Simulation summary

We ran DFT-r2SCAN on Cu2ZnSiTe2S2 (C2, no. 5) and found that its calculated minimum vertical gap between the valence and conduction bands is 1.11 eV.
We ran DFT-r2SCAN on RbBa2Zr2N4F (I4/mmm, no. 139) and found that its atomic volume is 19.6 Å^3/atom.